At the RPBE//rev-vdW-DF2 level, the reaction Co(iPr-amd)2* + H* → Co(iPr-amd)* + HiPr-amd* on Co/Si-terminated CoSi(100) precovered with 10.2 H per nm² (1.56 nm² cell, HiPr-amd: N,N'-diisopropylacetamidine, iPr-amd: N,N'-diisopropylacetamidinate) (remark: close to its periodic image, so may depend on the cell's size; the barrier may be far too high, as the path may not begin at the reactant's lowest pose) shows an activation barrier from the separately adsorbed reactants of 1.39 eV.
At the r²SCAN+rVV10//rev-vdW-DF2 level, the reaction Mo(CH2CHCH2)Cp(CO)2* + O* → Mo(CH2CHCH2)Cp(CO)* + CO2* on Mo(110) precovered with 4.6 O per nm² (slab cell with a surface area of 1.75 nm²) (remark: the same calculation in rev-vdW-DF2 missed its lab check on clean surfaces' barriers; the barrier may be too high, as the path starts above the reactants' lowest state) shows an activation barrier from the separately adsorbed reactants of 2.73 eV.
At the r²SCAN+rVV10//rev-vdW-DF2 level, the reaction Ni(CH2CHCH2)(Cp)* + H* → Ni(Cp)* + CH3CHCH2* on Ni/Si-terminated NiSi(111) precovered with 2.6 H per nm² (slab cell with a surface area of 1.16 nm²) (remark: the same calculation in rev-vdW-DF2 missed its lab check on clean surfaces' barriers; the layer rearranges into a higher form than its reference, and a lower one may exist; the path may rise further; only an estimate, as no saddle converged) shows an activation barrier from the separately adsorbed reactants of 0.63 eV.
According to optB88-vdW//rev-vdW-DF2, the reaction Ir(acac)(CO)2* + H* → Ir(CO)2* + Hacac* on Ir(211) precovered with 5.5 H per nm² (1.82 nm² cell, Hacac: acetylacetone (enol), acac: acetylacetonate) (remark: the same calculation in rev-vdW-DF2 missed its lab check on clean surfaces' barriers; an adsorbed state may be short-lived; the barrier may be too low, as DFT didn't follow the whole path; DFT didn't follow the whole path) has an activation barrier from the separately adsorbed reactants of 0.95 eV.
According to RPBE//rev-vdW-DF2, the reaction Hf(N(CH3)2)2Cp(NH)* + H* → Hf(N(CH3)2)Cp(NH)* + HN(CH3)2* on Hf/N-terminated HfN(100) (remark: the barrier may be far too high, as the path may not begin at the reactant's lowest pose) has an activation barrier from the separately adsorbed reactants of 1.95 eV.
According to optB88-vdW//rev-vdW-DF2, CH₃NCH* + O* → CH₃NC* + OH* on Ni(111) (remark: the same calculation in rev-vdW-DF2 missed its lab check) has an activation barrier from the separately adsorbed reactants of 1.37 eV.
At the rev-vdW-DF2 level, the surface reaction H₂O_ads + Cl_ads → HCl_ads + OH_ads on Al-terminated Ni₂Al₃(101̄1) (remark: this method missed its lab check; a lower minimum lies just before the saddle) shows an activation barrier from the separately adsorbed reactants of 0.78 eV.
According to RPBE//rev-vdW-DF2, the reaction Ti(CH3)Cl3* + Si* → Ti(CH3)Cl2* + SiCl* on Si/Ti-terminated C54-TiSi2(131) (axes a < b < c) (remark: the barrier may be too low, as DFT didn't follow the whole path) has an activation barrier from the separately adsorbed reactants of 0.81 eV.
At the RPBE//rev-vdW-DF2 level, the reaction Ru(MeCp)2* + O* → Ru(MeCp)* + cyclo[C(CH3)(O)CHCHCHCH]* on Ru(0001) precovered with 7.5 O per nm² (1.59 nm² cell) (remark: only an estimate, as no saddle converged) shows an activation barrier from the separately adsorbed reactants of 2.57 eV.
At the optB88-vdW//rev-vdW-DF2 level, the reaction PtF6* + H* → PtF5* + HF* on Pt(111) (remark: the same calculation in rev-vdW-DF2 missed its lab check; the path may rise further; only an estimate, as no saddle converged) shows an activation barrier from the separately adsorbed reactants of 0.45 eV.
According to optB88-vdW//rev-vdW-DF2, the reaction Ti(N(CH3)2)4* + H* → Ti(N(CH3)2)3* + HN(CH3)2* on Si/Ti-terminated Ti5Si3(0001) (remark: the same calculation in rev-vdW-DF2 missed its lab check; the program warned about an electronic state; an H atom lies under the surface at this top, so a lower path may exist; a much lower path may exist; only an estimate, as no saddle converged) has an activation barrier from the separately adsorbed reactants of 2.02 eV.
At the optB88-vdW//rev-vdW-DF2 level, the reaction Rh(MeCp)(chd)* + O* → Rh(chd)* + cyclo[C(CH3)(O)CHCHCHCH]* on Rh(211) precovered with 7.9 O per nm² (1.78 nm² cell, chd: 1,3-cyclohexadiene) (remark: the same calculation in rev-vdW-DF2 missed its lab check on clean surfaces' barriers; the layer rearranges into a higher form than its reference, and a lower one may exist; an adsorbate's ring lies on the surface, and has nearly left its metal; the barrier may be too high, as the path starts above the reactants' lowest state; the barrier may be too low, as DFT didn't follow the whole path; DFT didn't follow the whole path) shows an activation barrier from the separately adsorbed reactants of 2.23 eV.
At the RPBE//rev-vdW-DF2 level, the reaction H2* + Cl* → HCl* + H* on Si-terminated tetragonal WSi2(112) precovered with 8.0 Cl per nm² (slab cell with a surface area of 1.24 nm²) (remark: the surface itself rearranges; the layer rearranges into a lower form than its reference; the layer has a lower arrangement that the search missed; the barrier may be too high, as the path starts above the reactants' lowest state; may include a further rebuilding of the surface; DFT didn't follow the whole path) shows an activation barrier from the separately adsorbed reactants of 1.78 eV.
According to r²SCAN+rVV10//rev-vdW-DF2, the elementary step H₂O(ads) + Cl(ads) → HCl(ads) + OH(ads) on θ-CuAl₂(101) (Al/Cu termination) (remark: the same calculation in rev-vdW-DF2 missed its lab check; the top lies below the separated reactants or products) has an activation barrier from the separately adsorbed reactants of 0.74 eV.
At the rev-vdW-DF2 level, the reaction AlCl₂* + CuI* → AlCl₂I* + Cu* on Al/Cu-terminated η2-CuAl(001) (axes b < c < a) (remark: this method missed its lab check; the saddle is only one stage's, and another may be higher; DFT didn't follow the whole path) shows an activation barrier from the separately adsorbed reactants of 0.41 eV.
At the r²SCAN+rVV10//rev-vdW-DF2 level, the reaction Al(CH3CH(CH2)CH3)2* + RuF5* → Al(CH3CH(CH2)CH3)2F* + RuF4* on Al-terminated RuAl(100) (remark: the same calculation in rev-vdW-DF2 missed its lab check; a lower minimum lies just before the saddle; only an estimate, as no saddle converged) shows an activation barrier from the separately adsorbed reactants of 0.24 eV.
At the optB88-vdW//rev-vdW-DF2 level, the reaction MoO2Br2* + SiCl3* → MoO2Br* + SiBrCl3* on Si-terminated Mo5Si3(110) (remark: the same calculation in rev-vdW-DF2 missed its lab check; only an estimate, as no saddle converged) shows an activation barrier from the separately adsorbed reactants of 1.37 eV.
According to r²SCAN+rVV10//rev-vdW-DF2, the reaction Mo(N(CH3)2)* + H* → Mo* + HN(CH3)2* on Mo/Si-terminated tetragonal MoSi2(110) (remark: the same calculation in rev-vdW-DF2 missed its lab check; the saddle is only one stage's, and another may be higher; DFT didn't follow the whole path) has an activation barrier from the separately adsorbed reactants of 0.82 eV.
At the optB88-vdW//rev-vdW-DF2 level, the reaction Si3H8* + F* → SiH3SiH2SiH2* + HF* on Si-terminated PtSi(011) (axes b < a < c) precovered with 5.1 F per nm² (1.58 nm² cell) (remark: the same calculation in rev-vdW-DF2 missed its lab check on clean surfaces' barriers; it may split as it lands; the surface itself rearranges) shows an activation barrier from the separately adsorbed reactants of 2.13 eV.
According to rev-vdW-DF2, the reaction Co(acac)* + H* → Co* + Hacac* on Co/Si-terminated CoSi2(110) (Hacac: acetylacetone (enol), acac: acetylacetonate) (remark: this method missed its lab check; the saddle is only one stage's, and another may be higher; DFT didn't follow the whole path) has an activation barrier from the separately adsorbed reactants of 1.38 eV.
At the RPBE//rev-vdW-DF2 level, the surface step MoCl₄* + Si* → MoCl₃* + SiCl* on the Si-terminated Mo₃Si(110) surface carrying 8.9 preadsorbed Si per nm² (slab cell with a surface area of 1.35 nm²) shows an activation barrier from the separately adsorbed reactants of 0.62 eV and an energy of the transition state less that on the clean surface, both relative to the gas of 1.41 eV.
At the RPBE//rev-vdW-DF2 level, the step ZrBr₄* + AlCl₃* → AlBrCl₃* + ZrBr₃* on ZrAl₃(110) (D0_23 structure, Al-terminated) (remark: a lower path, on which other bonds change too, may exist; a reactant or product has no intact minimum) shows an activation barrier from the separately adsorbed reactants of 2.30 eV.
According to RPBE//rev-vdW-DF2, the surface step NiCl₂* + H* → NiCl* + HCl* on the Al/Ni-terminated NiAl(110) surface at a preadsorbed H coverage of 12.8 nm⁻² (slab cell with a surface area of 0.94 nm²) (remark: the layer rearranges into a higher form than its reference, and a lower one may exist) has an activation barrier from the separately adsorbed reactants of 0.70 eV, a reverse activation barrier from the separately adsorbed products of 0.25 eV and an energy of the transition state less that on the clean surface, both relative to the gas of -0.01 eV.
According to RPBE//rev-vdW-DF2, the reaction HfCpCl3* + SiCl3* → HfCpCl2* + SiCl4* on Si-terminated HfSi(210) (axes b < c < a) has an activation barrier from the separately adsorbed reactants of 1.46 eV.
At the optB88-vdW//rev-vdW-DF2 level, the reaction Ti(NH2)Cp2* + H* → Ti(NH2)(Cp)* + CpH* on N/Ti-terminated TiN(100) (remark: the same calculation in rev-vdW-DF2 missed its lab check; the saddle is only one stage's, and another may be higher; the barrier may be far too high, as the path may not begin at the reactant's lowest pose; DFT didn't follow the whole path) shows an activation barrier from the separately adsorbed reactants of 1.14 eV.
At the rev-vdW-DF2 level, the reaction H2* + Cl* → HCl* + H* on Al-terminated Al3Ta(110) precovered with 8.6 Cl per nm² (slab cell with a surface area of 1.4 nm²) (remark: this method missed its lab check on clean surfaces' barriers; the surface itself rearranges; an adsorbed state may be short-lived; the layer has a lower arrangement that the search missed; may include a further rebuilding of the surface) shows an activation barrier from the separately adsorbed reactants of 1.76 eV.